First-principles data

an O vacancy near the interface of Al2O3 on In-terminated InP(001), 0.1 Å into the amorphous Al2O3 from interface 1, the upper cation-terminated (001) face of InP against Al2O3, total charge +2, reaction: H in the O vacancy + H on a nearby anion → the vacancy + H2 by HISS + transition-state theory with a kT/h prefactor (remark: one path at one site in one model; not checked against measurements) → common logarithm of the zero-point-corrected back-reaction rate in s⁻¹ at 125 °C 1.9, common logarithm of the zero-point-corrected back-reaction rate in s⁻¹ at 400 °C 6.6
TiN(111) with a full layer of NH in place of the next N layer, band of the bend of NH bonded to three Ti (9 modes per cell) at the reacting site after the step N-H* + MoO2Cl2 → N-MoO2Cl* + HCl, 0.9 nm² surface cell by r2SCAN+rVV10 (remark: not checked against measurements; an idealized termination; the product may have lower forms) → out-of-plane IR intensity per cell 14 km/mol